Q: What does HSE12s give for neutral vanadium on the zinc site in V2ZnN (space group No. 166) (28 atoms per supercell)?
A: The electronic density of states near the Fermi level (within about 0.4 eV) is 0.431 states/eV per atom.